Computed values

## Cu1 Nb1 Pt1 Rh1 (I-4m2, tetragonal)
DFT (r2SCAN) results
field gradient Vzz (Rh): 1.45 ×10²¹ V/m²

## Au1 Ca1 In3 (I4mm, tetragonal), 197Au Mössbauer parameters
DFT (r2SCAN) results
quadrupole splitting (Au): -1.64 mm/s
field gradient Vzz (Au): -15.4 ×10²¹ V/m²
field gradient's asymmetry (Au): 0.00

## Ba4AsP (P4/mmm)
r2SCAN+rVV10 results
site moments (As): 0.01 μB

## CuAl0.25Fe0.75S2 (I-42d), random alloy
DFT (r2SCAN) results
mixing energy: 5.2 meV/atom
interaction parameter: 0.111 eV per shared site
net spin moment: 0.00 μB/atom

## AlN(000-1) with a LaIr2 overlayer
DFT (r2SCAN) results
interface energy: 1.81 J/m²

## Cr1 Fe1 P2 (Pmc21, orthorhombic)
r2SCAN + spin-orbit coupling results
orbital moments (spins along c, Cr): -0.006 μB
orbital moments (spins along c, Fe): 0.026 μB
orbital moments (spins along a, Cr): 0.009 μB
orbital moments (spins along a, Fe): 0.028 μB

## B1 Ga1 Ir2 Y1 (Cmcm, orthorhombic)
DFT (r2SCAN) results
field gradient Vzz (Ir): -18.4 ×10²¹ V/m²
field gradient's asymmetry (Ir): 0.12
quadrupole coupling size (Ir): 363 MHz
highest NQR line (Ir): 182 MHz

## orthorhombic Al2Mo3O12, silicon at the aluminum position (Si_{Al}), growth conditions most conducive to defect formation
r2SCAN with HSE06 band edges results
remark: further charges may be stable
formation energy with Fermi level in mid gap: 0.82 eV